Simulation summary

* Na₂YScSeS₃ in R3m: r2SCAN magnetic moment 0.00 μ_B/atom
* SrHoNiH₅ in Pbcm: r2SCAN volume 11.0 Å³ per atom
* Cr2Te2Se in P63/mmc: r²SCAN+rVV10 volume 23.7 Å³ per atom
* Rb₄NaSn₈TeBr₃Cl₁₆ in P1: HSEsol volume 31.6 Å³ per atom
* Cu₃WO₆ in Pa-3, gap: HSE06, wavelength: 193, period: 100, width: 30, height: 150: an index that was given by hand (remark: with an index that was given by hand) WGP transmission T (λ = 193 nm) 28 %, index of refraction of the film at 193 nm 2.21, film k at 193 nm 1.16
* ZnRh₂Se₄(100) in Fd-3m: r²SCAN+rVV10 specific surface energy 0.98 J/m^2
* rutile-type cobalt(IV) oxide: r2SCAN calculated density 5.91 g/cm^3, energy above the convex hull of competing phases -7 meV/atom, cohesive energy of the solid 4.59 eV atom⁻¹, N(E_F) 0.18 per eV per atom
* ZnInGaSnO₆ in R3: HSE06 theoretical energy band gap 3.29 eV
* Na3AgAu2Se3 in C2/m: r2SCAN ε_elec from r2SCAN 4.89
* BeAlAsTe in P3m1, temperature: 300, grain: 20: Boltzmann equation in PET-MAD, on a structure that the potential relaxed and DFT didn't relative coherence contribution to the lattice thermal conductivity at room temperature (BTE, machine-learned potential) 0.02 %, Γ_4ph/Γ_total of heat-carrying modes (300 K, BTE, ML potential) 10.5 %, MFP below which phonons contribute 50% of κ_lat at room temperature (ML potential, BTE) 172.6 nm, κ_L along a at room temperature (MLIP, BTE) 53.44 W/(m·K), κ_L along b at room temperature (BTE, MLIP) 53.44 W/(m·K), κ_ph ∥ c (300 K, BTE, ML potential) 36.14 W/(m·K)
* HgBe₄Te₅(100) in I-4m2: r²SCAN+rVV10 specific surface energy 0.46 J/m^2
* BiMg₂O₄ in Fd-3m: r2SCAN shear modulus μ 44 GPa, elastic modulus (E) 119 GPa
* NaLiMgTe₂ in P3m1: r²SCAN+rVV10 magnetic moment 0.00 μ_B/atom
* BaCdTe₂ in I-42d: r2SCAN volume 38.2 Å³ per atom
* silver(I) dicyanamide (AgC₂N₃) in P2₁/m, (10-1) face: r²SCAN+rVV10 specific surface energy 0.19 J/m^2
* Sc₂Tc₃Ni in R-3m: r2SCAN volume 16.0 Å³ per atom
* Cs₂Ge₂Te₅ in P2₁3, temperature: 300: Boltzmann equation in PET-MAD, on a structure that the potential relaxed and DFT didn't average κ_L at room temperature (MLIP, BTE) 0.16 W/(m·K), κ_L along the highest-κ_L direction (BTE, MLIP, 300 K) 0.16 W/(m·K), lowest directional lattice thermal conductivity at room temperature from the Boltzmann transport equation with a machine-learning interatomic potential 0.16 W/(m·K), lattice thermal conductivity anisotropy ratio κ_max/κ_min at room temperature (BTE, machine-learned potential) 1.00, direction-averaged LTC in the isotopically pure limit at room temperature (MLP-based phonon BTE) 0.16 W/(m·K), phonon ⟨Γ/ω⟩ at room temperature (MLIP, BTE) 7.82 %
* Ge₂SiAs in R-3m: r²SCAN+D4 shear modulus μ 35 GPa, elastic modulus (E) 83 GPa
* BeAlSiO₃N in P2₁/m: r2SCAN magnetic moment 0.00 μ_B/atom
* BaAs₂O₆ in C2: r²SCAN+rVV10 volume 14.5 Å³ per atom
* Ca₃MgAl₆O₁₃ in R3m: r2SCAN volume 14.1 Å³ per atom
* TiMoRe2 in Fm-3m: PBEsol volume 14.8 Å³ per atom
* boron nitride (BN) in P6₃/mmc, (0001) face: r2SCAN valence band maximum below the vacuum level 6.06 eV
* ZnGeTeO₆ in P321: DD-r²SCANH with spin-orbit coupling difference between the lowest direct and fundamental band gaps (E_dir − E_g) in DD-r2SCANH 0.00 eV
* Fe₂Co in P-3m1: r2SCAN calculated density 8.23 g/cm^3, energy above the convex hull of competing phases -1 meV/atom, cohesive energy of the solid 4.85 eV atom⁻¹, N(E_F) 0.27 per eV per atom
* AlRhO₃ in R3m: DD-RSH-CAM with spin-orbit coupling theoretical bandgap difference (lowest direct − fundamental, DD-RSH-CAM) 0.05 eV
* ZnAu₂O₄ in C2/m: r2SCAN volume 12.4 Å³ per atom
* ZnAl₃As₃S(110) in Pmn2₁: r2SCAN specific surface energy 0.60 J/m^2
* NdDyBiO₄Br in P4mm: r2SCAN volume 17.9 Å³ per atom
* Y₂MoO₆ in P2/c: r²SCAN+U theoretical direct gap E_g^dir 2.97 eV
* PtGeO₄ in Cmmm: r2SCAN volume 10.1 Å³ per atom
* LiBaSb in P63/mmc: r²SCAN+rVV10 calculated density 4.66 g/cm^3, energy above the convex hull of competing phases -69 meV/atom, cohesive energy of the solid 3.36 eV atom⁻¹